First-principles data

Q: What does ωB97X-D3(BJ) give for the transition state of the gas-phase reaction MoH2Cp2 + Si(OH)(OSiH3)3 → MoHCp2(OH) + SiH(OSiH3)3 (singlet path; second reactant: a molecular model of a lone silanol; surface modeled: silica)?
A: The breaking molybdenum–hydrogen bond distance is 2.31 Å, the MBO(Mo–H) for the breaking bond is 0.23, the breaking silicon–oxygen bond distance is 1.71 Å, the MBO(Si–O) for the breaking bond is 0.98, the distance between the Mo and O atoms of the bond being made is 2.58 Å and the Mayer bond index for the forming Mo-O bond is 0.17.

Task: estimate the optB88-vdW//r2SCAN+rVV10 result for the reaction O-H* + HfCl4 → O-HfCl3* + HCl at a full inhibitor layer of butyl(dimethylamino)dimethylsilane (bound by SiMe2(nBu)(NMe2) + H* → SiC6H15* + C2H7N; 2.1 per nm²) on amorphous SiO2 with 4.1 OH/nm² (cell footprint 1.45 nm²) (remark: not checked against measurements; an unconfirmed saddle; one patch of a glass that a learned potential made; the slab has a lower form).
Answer: energy of the transition state with respect to the separated reactants -0.06 eV, barrier height measured from the adsorbed state 0.83 eV and transition-state energy difference between the inhibited and uninhibited surfaces (inhibited − uninhibited, each at its best site) 0.63 eV

Q: What does dielectric-dependent range-separated hybrid r2SCAN give for (NH)_Se in free-standing monolayer InSe (remark: the defect holds the carrier little better than the perfect sheet does; such values missed their lab check)?
A: The ε(1+/0) − Ev is 0.21 eV, the donor ionization energy (1+/0) is 2.97 eV and the CTL (+1/0) w.r.t. vacuum is -6.73 eV.

Q: What does r2SCAN+rVV10//rev-vdW-DF2 give for dissociation of adsorbed CCCC into 2 adsorbed C2 on the Al/Rh-terminated RhAl(110) surface (remark: not checked against measurements)?
A: The reaction energy for separately adsorbed reactants and products is -0.68 eV.

Q: What does r2SCAN+rVV10 give for the reaction Si-H* + RuCp2 → Si-Ru(C5H5)* + CpH (RuCp2 = bis(cyclopentadienyl)ruthenium) on Si(100)-(2×1), with one H on each dimer atom (1.18 nm² cell)?
A: The Ru–Si bond length of the newly formed bond in the product is 2.41 Å.

Q: What does rev-vdW-DF2 give for the band of the bend of OH bonded to two Hf (the 3rd highest in wavenumber of 4 such; one mode per cell) at the reacting site after the step O-H* + WF6 → O-WF5* + HF on hydroxylated monoclinic HfO2(-111), with 2.3 terminal OH and 2.3 bridging OH per nm² (1.3 nm² cell) (remark: not checked against measurements; the product may have lower forms; less sure, as it couples to atoms that were held)?
A: The infrared intensity I⊥ (per cell, field perpendicular to the surface plane) is 22 km/mol.

Q: What does LAK on r2SCAN geometries give for an O atom (bonded to 1 In and 2 Ga; 2.35 Å from the defect) at interstitial H (charge +1; as a hydroxyl; nearest metals Ga at 2.3 Å, Zn at 2.7 Å, In at 2.7 Å, Ga at 2.9 Å and In at 2.9 Å) in non-crystalline In–Ga–Zn oxide with [In]:[Ga]:[Zn] = 1:3:2 (remark: such values missed their lab check; a learned potential made the glass)?
A: The C_Q(¹⁷O) is 4.61 MHz.

Q: What does DFT (r2SCAN) give for Co substituting for In in ordered In0.125Al0.875N in Cm, No. 8 (alloy with ordered site occupancies)?
A: The unpaired electron count at charge +2 is 0.0, the unpaired electron count at charge 0 is 4, the unpaired electron count at charge -1 is 3, the local magnetic moment on the Co atom in charge state 0, within its PAW sphere is 2.84 Bohr magnetons and the local magnetic moment on the Co atom in charge state -1, within its PAW sphere is 2.47 Bohr magnetons.

Task: estimate the r2SCAN with half a core hole result for an O atom (neighbours Zn at 1.91 Å (which has 4 O), Zn at 1.99 Å (4 O), Zn at 2.06 Å (4 O), In at 2.17 Å (6 O)) in non-crystalline In–Ga–Zn oxide with [In]:[Ga]:[Zn] = 1:1:4 (defect-free quenched configuration #2, spectral broadening 1 eV, measured ZnO peak used as the energy calibration standard) (remark: such values missed their lab check; a learned potential made the glass).
Answer: oxygen K-edge photoabsorption onset (defined by σ reaching 0.25 Mb) 532.20 eV, spectral centroid Ec of the oxygen K-edge absorption in the range 528 to 548 eV 538.69 eV, X-ray absorption peak energy Ep (O K edge, 1st of 4 peaks) 534.6 eV, energy of the 2nd of 4 peaks in the O K-edge XANES 536.8 eV, energy position of peak 3 of 4 in the O K-edge absorption spectrum 543.0 eV and energy position of peak 4 of 4 in the O K-edge X-ray absorption near-edge structure 546.1 eV

Q: What does r2SCAN+rVV10 give for a top Sn atom (originally bonded to 5 O and 1 F) carrying 2 H (the surface has 2 F fewer) on surface-fluorinated rutile-type SnO2(110) with an areal F density of 9.3 nm⁻² (simulation cell with a 1.29 nm² cross-section parallel to the surface) (remark: a state may be metastable; sensitive to the slab's thickness)?
A: The Bader partial charge on the tin atom is 2.22 e, the total ligand charge by Bader partitioning is -0.71 e, the Δz of the Sn atom (positive outward) is 0.02 Å, the shortest Sn-surface bond distance, d_min is 2.03 Å and the CN of Sn to the surface (remaining bonds, excluding ligands) is 4.

Task: estimate the r2SCAN ΔSCF result for a Ga atom (neighbours O at 1.82, 1.83, 1.85 and 1.92 Å; nearest metal Ga at 2.80 Å; 2.62 Å from the defect) at interstitial H (charge +1; as a hydroxyl; nearest metals Ga at 2.4 Å, Ga at 2.6 Å, In at 2.7 Å, Ga at 2.9 Å and Ga at 3.6 Å) in amorphous oxide of In and Ga in the atomic ratio 1:5 (remark: not checked against measurements; a learned potential made the glass; without the cell's charged background, about 0.2 eV higher per unit of positive charge).
Answer: Ga 2p chemical shift in binding energy, referenced to the average of all Ga sites in the defect-free film 0.19 eV

Task: estimate the r2SCAN ΔSCF result for a Ti atom (bonded to 5 N at 2.05 to 2.16 Å and 1 O at 2.24 Å; bonded to the added O; 2.3 Å into the electrode from the electrode's outer plane that the polarization points towards) at O on N's site (1.1 Å into the electrode from the electrode's outer plane that the polarization points towards) in a stack of orthorhombic Hf0.5Zr0.5O2 thin film between (111)-oriented TiN electrodes, with 5.6 additional oxygen atoms per square nanometer (remark: atoms' shifts narrowly missed their lab check; one small model of the interface; the oxide has a head-to-head domain wall).
Answer: Ti 2p binding energy shift with respect to the same atom without the defect 0.09 eV